When an Ag-for-Ti substitution in antiferrodistortive O₃SrTi (charge -3) is calculated with r2SCAN (remark: such values missed their lab check, which had only other elements), the defect-induced change in the 3d binding energy of one strontium atom 3.3 Å from the center of the defect (initial-state model, relative to the perfect crystal) is 0.15 eV, the initial-state chemical shift of the strontium 3d binding energy with respect to the defect-free host, averaged over 2 atoms 3.4 Å from the defect centre (3rd of 3 environments at that distance in descending order of value) is -0.05 eV, the ΔEB(Sr 3d) relative to the perfect crystal (initial state, mean of 3 atoms 3.4 Å from the defect centre, 2nd highest value among 3 kinds of site there) is 0.02 eV, the strontium 3d initial-state chemical shift in binding energy, referenced to the perfect host and averaged over the 2 atoms in the highest-valued of 3 distinct sets located 3.4 Å from the centre of the defect is 0.09 eV, the initial-state ΔEB(Ti 2p) w.r.t. perfect crystal (avg. of 5 atoms at r = 3.9 Å from defect center, lower-valued of 2 site types at this r) is -0.60 eV and the initial-state chemical shift of the titanium 2p binding energy, referenced to the perfect lattice, for the atom with the higher value of 2 distinct kinds lying 3.9 Å from the centre of the defect is -0.55 eV.